[DFT-r2SCAN] bulk diffusion of Mg in Ir (remark: this method missed its lab check): Mg–V pair migration energy (Ir sites) = 2.66 eV